Simulation summary

When Sn$_2$GeSe$_6$ (P$\bar{3}$1m, trigonal) (biaxial ε$_∥$ = +2.4%, (0001) plane) is calculated with rev-vdW-DF2, the calculated band gap is 0.00 eV.

When Cu2ZnGeTe4 (I-4) (+1.6% biaxial strain in the (001) plane) is calculated with hybrid DFT (HSE06), the calculated band gap is 0.43 eV.